DFT results

Ta5MoIr6 in Pm was studied in vdW-DF2 (remark: doubtful: it includes the strain energy of another functional's geometry), where its ΔH_mix relative to MoIr (Pmma) and TaIr (Pmma) equals -9.526 meV per atom.